{"compound": "HfAg3NaS4", "space_group": "#215", "system": "+2.25% [001]/[110] shear strain", "method": "HSE", "theoretical band-gap energy [eV]": 2.39}
{"compound": "ZnCdMg2O4", "space_group": "#121", "system": "(001) plane strained biaxially by +0.8%", "method": "GGA-PBEsol", "strain energy [meV/atom]": 0.378, "average in-plane normal stress (+ tensile, − compressive) [GPa]": 0.582}
{"compound": "CaN6", "space_group": "P21/m", "method": "PET-OMat-S (machine-learned potential)", "highest Γ-point phonon frequency of the simulation cell [cm⁻¹]": 2314}
{"compound": "GaW2C", "space_group": "#160", "system": "lattice fixed to that of V2GaC", "method": "MACE-MPA-0 (machine-learned potential)", "lowest q = 0 optical phonon frequency ν_opt (minus sign if imaginary) [cm⁻¹]": 138.3}